compound & symmetry & case & method & remark & energy of substitution [eV] \\
\hline
HfK₂PoO₆ & Fm3̄m, no. 225 & Zr at the Hf position, 1 of 4 replaced & DFT (r2SCAN) & doubtful & 0.1 \\
BaMg2AgGe & I4mm & Zn substituting for Ge, 1 in 5 & PET-OMat-S (machine-learned potential) & - & 1.0 \\
mitrofanovite Pt₃Te₄ & - & Sc at the Pt position (next to 3 Pt and 3 Te), 1 of 12 replaced & hybrid DFT (HSE06) & - & -0.9 \\
Zn₂Hg₂MgSe₅ & I4̄m2, no. 119 & Cd at the Mg position, 1 of 5 replaced & DFT (r2SCAN) & - & 1.4 \\
Ga4PAs2Sb & Pm & Si substituting for As (site 1 of 2), 1 in 8 & BEEF-vdW & doubtful & 1.1 \\
B2 RuV & Pm3̄m, no. 221 & Mn at the vanadium position, 1 of 16 replaced & PET-OMat-S (machine-learned potential) & - & -0.1 \\
Al₅BN₃As₃ & P3m1, no. 156 & Si at the As position (site 3 of 3), 1 of 12 replaced & DFT (PBEsol) & - & 0.8 \\
HfAsP & P4/nmm, no. 129 & Zr at the Hf position, 1 of 8 replaced & r2SCAN+SOC & doubtful: it includes the strain energy of another functional's geometry & -0.3 \\
Al₂Ir & P31m, no. 157 & Zn at the Al position (13-fold site), 1 of 36 replaced & hybrid DFT (HSE06) & doubtful: it includes the strain energy of another functional's geometry & 0.9 \\
Zn₃BeTe₄ & P4̄3m, no. 215 & Cd at the Zn position, 1 of 12 replaced & DFT (PBEsol) & - & 0.2 \\
Ga₂AuPt & P3̄m1, no. 164 & Ag at the Au position, 1 of 9 replaced & PET-OMAD-S (machine-learned potential) & - & 0.6 \\
IrN₂ (iridium pernitride) & P2₁/c, no. 14 & Pt at the Ir position, 1 of 12 replaced & DFT (PBEsol) & doubtful: the cell isn't fully relaxed & 0.9 \\
InCdAgSe₃ & Cm, no. 8 & Na at the Cd position, 1 of 6 replaced & r2SCAN+SOC & doubtful: it includes the strain energy of another functional's geometry & -0.2 \\
HfGe2Si3N8 & C2/m & Sn substituting for Si (6-fold site), 1 in 6 & DFT (r2SCAN) & - & 3.0 \\
Sn₃Si₃N₈ & C2, no. 5 & Al at the Si position (site 2 of 2), 1 of 6 replaced & PET-OMat-S (machine-learned potential) & - & 0.0 \\
rhombohedral molybdenum disulfide & - & Si at the Mo position, 1 of 12 replaced & vdW-DF2 & doubtful: it includes the strain energy of another functional's geometry & 4.2 \\
cristobalite-type germanium dioxide & P4₁2₁2, no. 92 & P at the O position, 1 of 16 replaced & vdW-DF-cx & doubtful: it includes the strain energy of another functional's geometry & 4.4 \\
Al₃In₃PAs₅ & P1, no. 1 & Sn at the P position, 1 of 4 replaced & DFT (PBEsol) & - & 1.8 \\
Nb₃B₄ & C2/m, no. 12 & vanadium at the Nb position (7-fold site), 1 of 15 replaced & PET-OMAD-S (machine-learned potential) & - & 0.2 \\
SnPt₆Zr & P4/mmm, no. 123 & Sb at the Sn position, 1 of 4 replaced & N12 & doubtful: it includes the strain energy of another functional's geometry & 0.9 \\
In₂Ba₄O & I4₁/amd, no. 141 & Bi at the In position, 1 of 8 replaced & r2SCAN+SOC & doubtful: it includes the strain energy of another functional's geometry & -0.9 \\
rhombohedral aluminum carbide & R3̄m, no. 166 & Cr at the Al position (4-fold site), 1 of 36 replaced & DFT (r2SCAN) & - & 2.3 \\
famatinite (Cu₃SbS₄) & - & Ga at the Sb position, 1 of 4 replaced & PET-OMat-S (machine-learned potential) & - & -1.4 \\
Mo2SSe3 & Pmm2 & Fe substituting for Mo (site 3 of 4), 1 in 8 & LAK & doubtful: it includes the strain energy of another functional's geometry & 3.0 \\